Compound; Symmetry; System; Theory; Average DOS within approximately ±0.2 eV of the Fermi level [states/eV per atom]
CuMoTi; No. 129; biaxially strained by +1.5% in the (100) plane; TASK; 0.458